First-principles data

a free-standing (100) slab of tetragonal (P42/nmc) HfO2 with 7 cation layers (indexed with a = 3.6 Å, b = 3.6 Å, c = 5.2 Å, no adsorbates) was studied in LDA on r2SCAN+rVV10 geometries (remark: not checked against measurements), where its surface energy σ (mean of both faces) equals 1.70 J/m², its energy difference E − Em (m: bulk monoclinic P21/c phase) equals 673.0 meV per cation, its total energy of the corresponding bulk phase relative to the bulk m-phase (P21/c) equals 114.6 meV per cation and its absolute difference in E_vac between the top and bottom surfaces equals 0.00 eV.
Ni on Zn's site in wurtzite ZnO [P63mc] (in its lowest form at each charge) was studied in HSE06 (remark: a doubtful electronic state; it may have changed its form; not checked against measurements), where its defect level E(+1/0) − Ev, (001) biaxial strain of -2% equals 0.979 eV.
Within optB88-vdW//r2SCAN+rVV10, the reaction [C4H9S]* + TiCl4 → Cl* + [C4H9S]TiCl3 at a full inhibitor layer of butanethiol (bound by BuSH + OH* → C4H9S* + H2O; 2.7 per nm²) on a-TiO2 slab with 4.1 surface OH per nm² (A = 1.46 nm² per cell) (remark: not checked against measurements; in the adsorbed product the ligand only bridges to the surface; one patch of a glass that a learned potential made) is found to have a ΔE, separated reactants → adsorbed products of -1.16 eV.
Within r2SCAN with half a core hole, an O atom (neighbours Ga at 1.88 Å (which has 4 O), Ga at 1.92 Å (5 O), In at 2.11 Å (4 O); 3.41 Å from the defect) at an O vacancy (charge 0; the missing O was bonded to 2 In and 2 Zn; nearest metals In at 1.8 Å, In at 2.2 Å, Zn at 2.5 Å and Zn at 2.6 Å) in amorphous InGaZnO4 of low density (5.24 g/cm³) (1 eV broadening, energy scale calibrated to ZnO's measured peak) (remark: not checked against measurements; a learned potential made the glass) is found to have an O K-edge XANES peak height (absolute cross section, peak 1 of 4) of 0.38 Mb, a X-ray absorption cross-section σ at the 2nd of 4 O K-edge peaks of 0.90 Mb, a σ_peak (O K-edge XAS, peak 3 of 4) of 1.26 Mb and an O K-edge absorption cross section at the 4th of 4 peaks of 0.56 Mb.
Within rev-vdW-DF2, HCl* on NiSi(010) (Ni/Si termination, cell with b < a < c) (remark: this method missed its lab check) is found to have an energy of adsorption (negative = exothermic) of -0.23 eV.
outward diffusion of B at the ferromagnetic Co(0001) surface (2.1 B atoms/nm², from its most stable site 2.15 to 4.3 Å deep to that up to 2.15 Å deep) was studied in rev-vdW-DF2 + harmonic transition-state theory (remark: not checked against measurements; a lower route may have been missed), where its log₁₀(k/s⁻¹) at 200 °C equals -4.7, its log₁₀(k/s⁻¹) at 300 °C equals -1.6 and its log₁₀(k/s⁻¹) at 400 °C equals 0.6.
Si on Al's site in wurtzite AlN [P63mc] (charge 0, spin 1/2, about Cs symmetry, nucleus: Al with 4 N at 1.87 to 1.90 Å, 3.13 Å from the atom with the most spin, mean of 2 alike) was studied in HSE06 (remark: this charge is never the stable one; the isotropic part lacks core polarization), where its a_iso(²⁷Al) equals 26.2 MHz and its b(²⁷Al) = (A∥ − A_iso)/2 equals 1.54 MHz.
Within r2SCAN+rVV10, orthorhombic Pca2_1 ZrO2:Si with Si on 6.25% of cation sites and the dopants put into adjacent cation planes in turn, the planes normal to the polar phase's c axis (zero stress, Zr30Si2O64 supercell, homogeneous polarization switching via the tetragonal phase) is found to have a V/N_cation at the transition state of 33.88 Å3 and a calculated bandgap energy (at the transition state) of 4.37 eV.
Within r²SCAN, ZnO:Ti (P6₃mc) with [Ti] = 8.8×10²⁰ cm⁻³ (2.08% of Zn sites) (neutral dopants in a periodic supercell, undoped r2SCAN lattice parameters) (remark: the same calculation in HSE06 missed its lab check) is found to have a relative SOC correction to m_opt for the undoped host with rigid bands at the same electron concentration n of 0.0 %.
The reaction [C3H8Si]H* + RuO4 → [C3H8Si]ORuO2(OH)* at a full inhibitor layer of (dimethylamino)trimethylsilane (bound by SiMe3(NMe2) + H* → SiC3H9* + C2H7N; 0.7 per nm²) on methylated amorphous SiO2 (a model of SiOCH), with 2.8 Si-CH3 and 1.4 OH per nm² (1.45 nm² cell, gas at 10 Pa) was studied in transition-state theory on rev-vdW-DF2//r2SCAN+rVV10 (remark: not checked against measurements; an unconfirmed saddle; one patch of a glass that a learned potential made; the slab may have a lower form; with estimated vibrations), where its activation energy of the reaction from the adsorbed state, from the local Arrhenius slope at 250 °C equals 1.18 eV, its log10 of the rate constant from the adsorbed state in s⁻¹ at 250 °C equals 0.4, its log kb (base 10, backward reaction, s⁻¹) at 250 °C equals 1.2 and its log10 of the forward rate per site in s⁻¹ at 250 °C, ignoring the reverse reaction equals -7.3.
the gas-phase dissociative electron attachment e⁻ + Cu(acac)(N2) → Cu(acac)⁻ + N2 (acac: acetylacetonato) was studied in ωB97M-V//ωB97X-D3(BJ) (remark: not checked against measurements), where its thermochemical threshold Eth(0 K) equals 0.35 eV.
AlN (wurtzite), Ca content 16.7% and Hf content 16.7% of cation sites ((0001) film, biaxial strain ε = -2%, one quasi-random cation arrangement in an Al32Ca8Hf8N48 cell) was studied in LDA (remark: the same calculation in r2SCAN+rVV10 missed its lab check), where its ion-clamped dielectric constant perpendicular to c equals 5.38 and its electronic contribution-only relative permittivity ε∞,33, 3 ∥ c equals 5.57.
Within LAK on r2SCAN geometries, an O atom (bonded to 2 In and 2 Zn at 1.98 to 2.20 Å) in amorphous In-Zn oxide (In:Zn = 1:3) (defect-free, quenched sample 1) (remark: such values missed their lab check; a learned potential made the glass) is found to have a ¹⁷O quadrupolar coupling constant C_Q of 2.18 MHz.
Within r²SCAN, Si on In's site next to Si on In's site in bixbyite In2O3 [Ia-3] (charge +2, on the In site with 6 O at 2.13 to 2.23 Å) is found to have a Bader atomic charge at a single In site (distance to defect centre: 5.2 Å) of 1.95 e.
Within r2SCAN+rVV10, TiO2 in the rutile structure with Zr occupying 3 of the Ti sites in 8 formula units (single quasirandom supercell with Cm symmetry at zero stress, a ≤ b along the ideal rutile axes) (remark: not checked against measurements; the cell is polar, so this may be a frozen ferroelectric's response; undoped rutile TiO2 comes out much too soft; includes local shifts around the defects) is found to have an ionic polarisation using formal charges of 13.1 μC/cm².
Within RPBE//rev-vdW-DF2, NH3* + Cl* → NH2* + HCl* on Mo(110) predosed to 8.9 Cl per nm² (in-plane cell area 1.12 nm²) (remark: not checked against measurements; the layer rearranges into a higher form than its reference, and a lower one may exist) is found to have a ΔE_rxn (species adsorbed separately) of -0.01 eV.
Within HSE06, one N atom replacing one O atom in amorphous Ga-Zn oxide (Ga:Zn atomic ratio 1:5) (O site, d(O–Zn) = 1.88, 1.90 Å and d(O–Ga) = 1.98 Å in the pristine structure, EF = E_CBM, chemical potentials from ½N2 and ½O2) (remark: a learned potential made the glass; not checked against measurements, and a related check on crystals missed; one site in one model; includes a lasting rearrangement of the glass) is found to have a formation energy at charge +1 of 5.12 eV and a formation energy at charge -1 of 3.90 eV.
Within r2SCAN+rVV10, a free-standing (-111) slab of monoclinic (P21/c) Hf0.5Zr0.5O2 with 10 cation layers (Hf/Zr/Hf/Zr plane sequence, bare faces) (remark: this method missed its lab check) is found to have a Δd_1,2/d_bulk (cation layers counted from the higher-vacuum-level face) of 0.4 %, a Δd_2,3/d_bulk (cation layers counted from the higher-vacuum-level face) of 0.1 %, a Δd_3,4/d_bulk (cation layers counted from the higher-vacuum-level face) of 0.1 %, a Δd_4,5/d_bulk (cation layers counted from the higher-vacuum-level face) of 0.0 %, a Δd_5,6/d_bulk (cation layers counted from the higher-vacuum-level face) of 0.0 % and a Δd_6,7/d_bulk (cation layers counted from the higher-vacuum-level face) of 0.0 %.
Within PBEsol, TiO2 (anatase, 8 f.u.) with La on 2 of the Ti sites and Cl on 2 of the O sites (lowest-energy config. found, stress = 0, SG P-1, ideal anatase axes, a ≤ b, single domain, const. strain, T = 0 K) (remark: the same calculation in r2SCAN+rVV10 missed its lab check; the anatase cell is probably only metastable; the anatase cell is partly reconstructed) is found to have a Tr(ε_static)/3 of 17.8, a total (electronic + ionic) dielectric constant along a of 21.6, a static dielectric constant along b of 15.1 and a c-axis static κ of 16.6.
the gas-phase dissociation GeHMe2Cl → GeHMe2 + Cl was studied in PBE0-D3(BJ)//ωB97X-D3(BJ) (remark: not checked against measurements), where its dissociation energy at 0 K equals 4.34 eV.
the gas-phase dissociative electron attachment e⁻ + GeCl2(OEt) → GeCl(OEt) + Cl⁻ was studied in ωB97M-V//ωB97X-D3(BJ) (remark: not checked against measurements), where its thermochemical threshold Eth(0 K) equals -1.79 eV.
the gas-phase reaction CH3CH(CH3)NCCHNC(CH3)CH3 → CH3C(CH3)NCHCNH + CH3CHCH2 was studied in PBE0-D3(BJ) (remark: not checked against measurements), where its ΔrH(298 K) equals 96.6 kJ/mol and its ΔS_reaction (T = 298 K, P = 1 bar) equals 179 J/(mol K).
germanium (100) surface, initially bare with p(2×2) buckled dimers, with 9.4 × 10¹⁴ H atoms/cm² adsorbed (surface area of 1.28 nm² per cell) was studied in r2SCAN+rVV10 (remark: a rebuilt layer, which a real surface needn't reach; from a provisional projection), where its H-Ge ICOHP (avg.), added H attached to 1 Ge equals -6.02 eV and its mean H-Ge bond order (ICOBI) for added H bonded to 1 Ge equals 0.94.
Within r2SCAN+rVV10, InMe3 adsorbed on a free monolayer of MoS2 (0.72 intact molecules per nm²) is found to have a slab deformation energy of 0.00 eV, an adsorbate deformation energy of 0.04 eV, an adsorbate-surface interaction energy relative to the deformed fragments of -0.60 eV and an adsorption energy contribution from nonlocal vdW correlation of -0.36 eV.
gaseous PO(OMe)2 (name: dimethoxooxophosphorus) was studied in ωB97M-V//ωB97X-D3(BJ), where its O 2p character of the excess-electron orbital in the relaxed anion equals 46 %, its P 3p character of the excess-electron orbital in the relaxed anion equals 25 %, its P 3s character of the excess-electron orbital in the relaxed anion equals 18 %, its C 2p character of the excess-electron orbital in the relaxed anion equals 5 % and its rms radius of the anion orbital holding the extra electron after geometry relaxation equals 1.7 Å.
Within harmonic transition-state theory on optB88-vdW//rev-vdW-DF2, the reaction Ti(N(CH3)2)2(HCl)(NH)* → Ti(N(CH3)2)2(NH)* + HCl* on N/Ti-terminated TiN(100) (remark: the same calculation in rev-vdW-DF2 missed its lab check on barriers; only an estimate, as no saddle converged; a reactant or product has no intact minimum; further bonds break past the saddle) is found to have a lg(k_fwd/s⁻¹) at 200 °C of 11.5, a lg(k_fwd/s⁻¹) at 300 °C of 11.9 and a lg(k_fwd/s⁻¹) at 400 °C of 12.3.
Within r2SCAN+rVV10//rev-vdW-DF2, the reaction Ru(EtCp)(dmpd)* → Ru(dmpd)* + (EtCp)* on Ru(0001) precovered with 10.1 H per nm² (1.59 nm² cell, dmpd: 2,4-dimethylpentadienyl) (remark: the same calculation in rev-vdW-DF2 missed its lab check on clean surfaces' barriers; the layer rearranges into a higher form than its reference, and a lower one may exist; the search may have missed a lower arrangement of the layer; DFT didn't follow the whole path; the saddle is mainly another motion than the bond's breaking; the clean surface's value is doubtful) is found to have a transition-state energy relative to that on the clean surface, both referenced to the gas phase of 0.89 eV.
the gas-phase reaction Zr(NMe2)4 + H2O → Zr(NMe2)3(OH) + HNMe2 was studied in CCSD(T)//PBE0-D3(BJ) (remark: not checked against measurements; the reactants first form a complex; the barrier from the reactants' complex may be much higher), where its Δ‡H (one step, 298 K, from separated reactants) equals -29.3 kJ/mol.
AlMe3 adsorbed on Si(110) with one H on each top Si atom (0.80 intact molecules per nm²) was studied in ωB97M-V//r2SCAN+rVV10 (remark: not checked against measurements), where its adsorption energy relative to half a TMA dimer in the gas phase equals -0.02 eV.
the Al(C2H5)3* + CuI* → Al(C2H5)3I* + Cu* step on the (001) surface of θ-CuAl2 with Al termination was studied in optB88-vdW//rev-vdW-DF2 (remark: this method puts whole depositions too far uphill; the surface itself rearranges), where its ΔE_rxn (species adsorbed separately) equals 0.26 eV.
interstitial Cu in amorphous Ta75Si25 (geometry-optimized from the largest cavities, site average) was studied in r²SCAN (remark: a learned potential made the glass), where its electrons lost by Cu at its resting site (Bader analysis) equals -0.93 e, its Bader volume of Cu at rest equals 13.5 Å3, its magnetic moment on Cu at its relaxed site equals 0.0 Bohr magnetons and its nearest-neighbor distance of Cu in the relaxed structure equals 2.29 Å.
the gas-phase electron-impact dissociative ionization GeCl2I2 + e⁻ → Cl⁺ + GeClI2 + 2e⁻ was studied in PBE0-D3(BJ)//ωB97X-D3(BJ) (remark: not checked against measurements), where its thermochemical threshold Eth(0 K) equals 16.48 eV.